Calculated properties

1. In2NbCl6 [P21/c]: r²SCAN+rVV10 In 5s electron count per atom (filled states) 1.9, indium 5s band centre (filled states only, valence band top at zero) -3.00 eV, In 5p electron count per atom (filled states) 0.7, Nb 4d electron count per atom (filled states) 3.5, Cl 3p electron count per atom (filled states) 5.3, chlorine 3p band centre (filled states only, valence band top at zero) -4.01 eV